the product complex of the gas-phase protolysis Pt(MeCp)(CH3)3 + N2H4 → Pt(NH2NH)(CH3)3 + MeCpH, singlet; MeCpH: 1-methylcyclopentadiene by PBE0-D3(BJ)//ωB97X-D3(BJ) (remark: not checked against measurements) -> enthalpy at 298 K with respect to the infinitely separated reactants 60.4 kJ mol⁻¹
WCp2H2 adsorbed on α-cristobalite SiO2(101) with 4.9 single silanols per nm², molecularly adsorbed at 0.61 per nm² by r2SCAN+rVV10 -> surface distortion energy 0.31 eV, deformation energy of the adsorbate 0.03 eV, interaction energy of adsorbate and substrate frozen in their adsorbed geometries -1.44 eV, nonlocal dispersion component of E_ads -0.40 eV
gaseous SiMe3(NEtMe), name: (ethylmethylamino)trimethylsilane by ωB97M-V without VV10//ωB97X-D3(BJ) (remark: not checked against measurements) -> α_iso (static, electronic) 16.3 Å3
Si(100)-(2×1), with one H on each dimer atom, O atom (in C3H7O; bonded to C, and to Si of the surface) of reacted acetone (turned into C3H7O (with H from the slab, on Si)), coverage 0.85 per nm² by r2SCAN on r2SCAN+rVV10 geometries (remark: other products may be lower) -> ground-state QTAIM charge of O -1.39 e, Bader charge on core-ionised O, counting the hole's positive charge -0.81 e, core-hole-induced increase in the adsorbate's Bader electron count (overestimates CT) 0.22